Simulation summary

CaCu5-type Cu5Sr [P6/mmm] by DFT-r2SCAN → axial strain εa (%) at a volume strain of 1% 0.40, percentage change in lattice constant c for a volume change of 1% 0.20